formula	symmetry	theory	shear modulus (Hill average) [GPa]	Young's modulus (Hill average) [GPa]	elastic constant C11 [GPa]	elastic constant C12 [GPa]	elastic constant C13 [GPa]	elastic constant C33 [GPa]
AuCu2Zn	P4/mmm	PET-OMat-S (machine-learned potential)	36.75	100.6	158.4	110.2	114.3	149.5
MgSc4C2S	P-6m2, No. 187	PET-OMat-S (machine-learned potential)	37.60	96.17	172.1	46.79	23.51	131.0